Simulation summary

1. Li2CsTeI (I4mm, No. 107): HSE06+BSE binding energy Eb of the lowest-energy direct exciton 0.514 eV, lowest optically allowed excitonic transition energy 3.179 eV, n at 589 nm including e–h interaction 2.253
2. BaSrZnAg intermetallic (F-43m, No. 216): r²SCAN volume 31.8 Å^3/atom